Simulation summary

Fe2HNi in I4/mmm; phonons alone in PBEsol, with the spins held in order, at 300 K; ρ_ph(300 K) 8.05 μΩ-cm; phonon-limited electron MFP at 300 K 18.6 nm
cubic perovskite CaH3Ni, spin-orbit: if heavy; phonons alone in r2SCAN, at 300 K; ρ_ph(300 K) 2.56 μΩ-cm; conduction-electron mean free path at 300 K calculated with r2SCAN plus any correction for spin-orbit interaction 59.7 nm
BBe12C5 in P-3m1, spin-orbit: if heavy; phonons alone in r2SCAN, at 300 K; ρ_ph(300 K) 23.50 μΩ-cm; conduction-electron mean free path at 300 K calculated with r2SCAN plus any correction for spin-orbit interaction 21.0 nm
Fe2NiPd in P4/mmm; phonons alone in PBEsol, with the spins held in order, at 300 K; ρ_ph(300 K) 2.30 μΩ-cm; phonon-limited electron MFP at 300 K 62.8 nm
NbSe2Zr in P-6m2, spin-orbit: if heavy; phonons alone in r2SCAN, at 300 K; ρ_ph(300 K) 35.65 μΩ-cm; conduction-electron mean free path at 300 K calculated with r2SCAN plus any correction for spin-orbit interaction 4.7 nm
Be4PdPt in Pmn21, spin-orbit: if heavy; the Boltzmann equation for a metal (on r2SCAN's electron-phonon coupling, with PBEsol's spin-orbit correction); ρ_ph(300 K) 18.59 μΩ-cm; lowest principal value of ρ_e-ph at 300 K from r2SCAN with any correction for spin-orbit interaction 11.86 μΩ-cm; resistivity anisotropy ρ_max/ρ_min (r2SCAN, with any spin-orbit correction) 2.99; conduction-electron mean free path at 300 K calculated with r2SCAN plus any correction for spin-orbit interaction 8.2 nm; electron Drude lifetime τ_D at T = 300 K from r2SCAN, with spin–orbit correction if any 9.5 fs; line resistivity at 8 nm linewidth and 300 K (square cross-section, r2SCAN with any spin-orbit coupling correction) 20.2 μΩ-cm
CaCu2H6Na in Fm-3m, spin-orbit: if heavy; phonons alone in r2SCAN, at 300 K; ρ_ph(300 K) 8.14 μΩ-cm; conduction-electron mean free path at 300 K calculated with r2SCAN plus any correction for spin-orbit interaction 26.7 nm
ScPt2Al in P63/mmc, spin-orbit: if heavy; the Boltzmann equation for a metal (on r2SCAN's electron-phonon coupling, with PBEsol's spin-orbit correction); ρ_ph(300 K) 27.10 μΩ-cm; lowest principal value of ρ_e-ph at 300 K from r2SCAN with any correction for spin-orbit interaction 22.25 μΩ-cm; resistivity anisotropy ρ_max/ρ_min (r2SCAN, with any spin-orbit correction) 2.16; conduction-electron mean free path at 300 K calculated with r2SCAN plus any correction for spin-orbit interaction 6.3 nm; electron Drude lifetime τ_D at T = 300 K from r2SCAN, with spin–orbit correction if any 9.4 fs; line resistivity at 8 nm linewidth and 300 K (square cross-section, r2SCAN with any spin-orbit coupling correction) 35.6 μΩ-cm
Al4NiSi2Y in R-3m, spin-orbit: if heavy; phonons alone in r2SCAN, at 300 K; ρ_ph(300 K) 16.57 μΩ-cm; conduction-electron mean free path at 300 K calculated with r2SCAN plus any correction for spin-orbit interaction 19.2 nm
Ca2N4Y3 in R-3m, spin-orbit: if heavy; phonons alone in r2SCAN, at 300 K; ρ_ph(300 K) 12.51 μΩ-cm; conduction-electron mean free path at 300 K calculated with r2SCAN plus any correction for spin-orbit interaction 60.0 nm
BCLi2 in R3m, spin-orbit: if heavy; phonons alone in r2SCAN, at 300 K; ρ_ph(300 K) 7.04 μΩ-cm; conduction-electron mean free path at 300 K calculated with r2SCAN plus any correction for spin-orbit interaction 26.1 nm
CrB-type vanadium monoboride, spin-orbit: if heavy; phonons alone in r2SCAN, at 300 K; ρ_ph(300 K) 10.06 μΩ-cm; conduction-electron mean free path at 300 K calculated with r2SCAN plus any correction for spin-orbit interaction 14.6 nm; vs expt.: resistivity 35 μΩ cm (approximate)
Si2Zr3 in P4/mbm, spin-orbit: if heavy; phonons alone in r2SCAN, at 300 K; ρ_ph(300 K) 34.54 μΩ-cm; conduction-electron mean free path at 300 K calculated with r2SCAN plus any correction for spin-orbit interaction 4.7 nm
CInTi2 in R-3m, spin-orbit: if heavy; phonons alone in r2SCAN, at 300 K; ρ_ph(300 K) 13.92 μΩ-cm; conduction-electron mean free path at 300 K calculated with r2SCAN plus any correction for spin-orbit interaction 14.4 nm; vs expt.: CInTi2 (P63/mmc): resistivity 20 μΩ cm (300 K)
MgTiB4 in P6/mmm, spin-orbit: if heavy; phonons alone in r2SCAN, at 300 K; ρ_ph(300 K) 8.21 μΩ-cm; conduction-electron mean free path at 300 K calculated with r2SCAN plus any correction for spin-orbit interaction 30.2 nm
CoFe6V2 in I4/mmm; phonons alone in PBEsol, with the spins held in order, at 300 K; ρ_ph(300 K) 22.51 μΩ-cm; phonon-limited electron MFP at 300 K 10.3 nm